First-principles data

compound & system & functional & remark & Hirshfeld spin population on the tert-butoxo ligand \\
\hline
gaseous AlH2(OtBu)⁻ & doublet, anion of: (tert-butoxo)dihydridoaluminium & ωB97X-D3(BJ) & the ion is at best metastable & 0.09 \\